Simulation summary

Crystal & Space group & Functional & Result \\
\hline
intermetallic MoRh$_{4}$Zn$_{3}$ & P4/mmm, #123 & DFT-r2SCAN & stiffness matrix element C$_{11}$ 330 GPa; stiffness matrix element C$_{12}$ 125 GPa; stiffness matrix element C$_{13}$ 195 GPa; stiffness matrix element C$_{33}$ 261 GPa; stiffness matrix element C$_{44}$ 95.7 GPa; stiffness matrix element C$_{66}$ 63.6 GPa \\
Ca2MgZn7 & P-4m2 & DFT-r2SCAN & bulk modulus B 56 GPa \\
Ti$_{4}$CuSi$_{4}$ (titanium copper silicide) & C2/m, #12 & DFT-r2SCAN & Drude plasma frequency 2.89 eV; root-mean-square Fermi velocity 3.23 ×10⁵ m/s; product of resistivity and mean free path 20.3 ×10⁻¹⁶ Ω m²; minimum plasma energy ħω_p 2.65 eV; maximum plasma frequency 3.09 eV; figure of merit ρλ along the optimal transport axis 17.8 ×10⁻¹⁶ Ω m² \\
intermetallic Zr$_{4}$RhAg & P4/mmm, #123 & DFT-r2SCAN & spectral width of the indefinite-permittivity range 0.00 eV; average interband ε₂ between 800 and 2500 nm 43 \\
A-site-ordered BaPrMn$_{2}$O$_{6}$ & - & r2SCAN+U & oxygen 2p occupation number per atom 5.1; occupied O 2p band center relative to the Fermi level -3.29 eV \\
C$_{14}$H$_{14}$Mn$_{2}$N$_{2}$O$_{16}$P$_{2}$ & P$\bar{1}$, #2 & r2SCAN+rVV10 & enthalpy of formation -0.94 eV/atom \\
TiTcGa & I4mm & DFT-r2SCAN & energy above the convex hull 0.0 meV per atom; atomization energy per atom 5.18 eV/atom; mass per unit volume 8.05 g/cm^3 \\
Sr$_{2}$GaMoO$_{6}$ (strontium gallium molybdenum oxide) & P2$_{1}$/c, #14 & r2SCAN+U & magnetic polarization J 0.096 T \\
intermetallic Ir$_{4}$ZnAl$_{3}$ & R$\bar{3}$m, #166 & DFT-r2SCAN & DOS(E$_{F}$) 0.13 per eV per atom \\
Tl$_{2}$Re$_{3}$S$_{6}$ (thallium rhenium sulfide) & C2/c, #15 & DFT-r2SCAN & m$_{e}$* at 22° from c 0.89 m0; electron mass 13° off the [101] direction 1.7 m0; effective mass of electrons along the crystallographic b axis 5.3 m0 \\
intermetallic Ti$_{3}$FePt$_{12}$ & P4/mmm, #123 & DFT-r2SCAN & mean atomic volume 15.0 A^3/atom \\
intermetallic Pt$_{2}$SnBi$_{2}$ & P2$_{1}$/m, #11 & r2SCAN+rVV10 & free-carrier plasma energy without interband screening 4.22 eV; lowest of the three principal unscreened plasma energies 3.27 eV; position of the lowest plasmon resonance 15.24 eV; localized surface plasmon resonance quality factor −ε$_{1}$/ε$_{2}$ at 633 nm 0.28; solar absorptance of an opaque sample 37 %; visible light transmission (VLT) through a 10 nm film 23 % \\
AgZn3InS5 & P1 & DFT-r2SCAN & average Bader volume of Ag 21.9 Å^3; average Bader volume of Zn 13.3 Å^3; average Bader volume of In 18.5 Å^3; average Bader volume of S 26.8 Å^3 \\
CaY$_{2}$PdO$_{6}$ (calcium yttrium palladium oxide) & P2$_{1}$/c, #14 & r2SCAN shifted to the HSE06 gap & static refractive index n(0) 2.18; electronic contribution to the dielectric constant 4.74; real refractive index (589 nm) 2.26; birefringence in the long-wavelength limit 0.040; refractive-index anisotropy at 589 nm 0.038; Abbe coefficient 19 \\
C$_{18}$H$_{10}$Cl$_{2}$N$_{2}$O$_{4}$ & P2$_{1}$/c, #14 & r2SCAN+rVV10 & mean Bader effective charge Q$_{B}$ of C 0.32 e; mean Bader effective charge Q$_{B}$ of H 0.20 e; mean Bader effective charge Q$_{B}$ of O -1.18 e; mean Bader effective charge Q$_{B}$ of N -1.29 e; mean Bader effective charge Q$_{B}$ of Cl -0.20 e \\
Ba$_{2}$ScGeO$_{6}$ & Fm$\bar{3}$m, #225 & DFT-r2SCAN & barium 5p occupation number per atom 5.9; occupied Ba 5p band center relative to the Fermi level -10.00 eV; scandium 3d occupation number per atom 1.3; occupied Sc 3d band center relative to the Fermi level -2.37 eV; germanium 4s occupation number per atom 0.6; occupied Ge 4s band center relative to the Fermi level -6.92 eV \\
intermetallic ZrTiSn & P4/nmm, #129 & DFT-r2SCAN & average Bader volume of Zr 17.8 Å^3; average Bader volume of Ti 14.5 Å^3; average Bader volume of Sn 31.0 Å^3 \\
Ca2YPt4Ge3 & P-4m2 & DFT-r2SCAN & interband imaginary permittivity ε″ at 0.5 eV 75; interband imaginary permittivity ε″ at 0.75 eV 45; interband imaginary permittivity ε″ at 1 eV 32; interband imaginary permittivity ε″ at 1.25 eV 21; interband imaginary permittivity ε″ at 1.5 eV 19; interband imaginary permittivity ε″ at 2 eV 9.4 \\
Li$_{2}$CoSn$_{3}$O$_{8}$ (lithium cobalt tin oxide) & R$\bar{3}$m, #166 & r2SCAN+U shifted to the HSE06 gap & photon energy hν at the 1 per micron onset of direct absorption 4.26 eV; computed absorption onset relative to the band gap 1.23 eV; photon energy hν at the 10 per micron onset of direct absorption 5.03 eV; α$_{direct}$ at λ = 589 nm 0.00 per μm; ideal solar conversion efficiency of a 0.5 micron thick PV cell without phonon-assisted absorption 0.5 % \\
intermetallic Sc$_{4}$RhCu$_{3}$ & Pmmm, #47 & DFT-r2SCAN & spectral width of the indefinite-permittivity range 0.00 eV; average interband ε₂ between 800 and 2500 nm 19 \\
intermetallic ScPd$_{6}$Zn & P4/mmm, #123 & DFT-r2SCAN & average interband ε₂ between 800 and 2500 nm 32 \\
KH$_{3}$As$_{4}$O$_{12}$ & P1, #1 & r2SCAN shifted to the HSE06 gap & static refractive index n(0) 1.69; electronic contribution to the dielectric constant 2.86; real refractive index (589 nm) 1.71; birefringence in the long-wavelength limit 0.032; refractive-index anisotropy at 589 nm 0.031; Abbe coefficient 52 \\
PdSiS$_{3}$ & C2/m, #12 & r2SCAN+rVV10 & bulk modulus divided by modulus of rigidity 2.12; longitudinal wave velocity 3.52 km/s; v$_{t}$ 1.90 km/s; Debye velocity 2.12 km/s; θ$_{D}$ 230 K; κ$_{L}$,min 0.54 W/m-K \\
Sn$_{3}$Se$_{2}$S & Immm, #71 & r2SCAN+rVV10 & DOS(E$_{F}$) 0.012 per eV per atom \\
intermetallic Cr$_{3}$Mn$_{2}$Ga$_{2}$ & R$\bar{3}$m, #166 & DFT-r2SCAN & net magnetization 0.00 Bohr magnetons per atom \\
FeCo5Ni12 & Cmmm & DFT-r2SCAN & Drude plasma frequency 6.23 eV; root-mean-square Fermi velocity 4.45 ×10⁵ m/s; product of resistivity and mean free path 8.11 ×10⁻¹⁶ Ω m²; minimum plasma energy ħω_p 6.00 eV; maximum plasma frequency 6.40 eV; figure of merit ρλ along the optimal transport axis 7.26 ×10⁻¹⁶ Ω m² \\
intermetallic LaCu$_{3}$Zn$_{2}$ & Cmmm, #65 & DFT-r2SCAN & shear modulus μ 38.8 GPa; Young's modulus 103 GPa; Poisson's ratio σ 0.32; mass per unit volume 7.75 g/cm^3; bulk modulus 96.6 GPa; universal anisotropy index A^U 0.30 \\
ordered Hg$_{0.75}$Cd$_{0.25}$Cl$_{2}$ & R$\bar{3}$m, #166 & r2SCAN+rVV10 & effective mass of conduction electrons within the a–b plane 0.39 m0; m$_{e}$* along c 0.41 m0 \\
intermetallic WCrNiIr & Pmmm, #47 & DFT-r2SCAN & D(E$_{F}$) with spin-orbit interaction 0.47 per eV per atom; E$_{coh}$ (SOC) 5.59 eV/atom \\
Nb14IrPd & Cmmm & DFT-r2SCAN & mean atomic volume 17.5 A^3/atom \\
SrGaAl & P-6m2 & DFT-r2SCAN & free-carrier plasma energy without interband screening 3.76 eV; lowest of the three principal unscreened plasma energies 2.70 eV; position of the lowest plasmon resonance 11.56 eV; localized surface plasmon resonance quality factor −ε$_{1}$/ε$_{2}$ at 633 nm 0.37; solar absorptance of an opaque sample 52 %; visible light transmission (VLT) through a 10 nm film 52 % \\
LaInSe$_{2}$ (lanthanum indium selenide) & Amm2, #38 & r2SCAN+rVV10 & effective mass of electrons along the crystallographic b axis 0.42 m0; electron mass parallel to the a-axis 0.50 m0; m$_{e}$* along c 3.7 m0 \\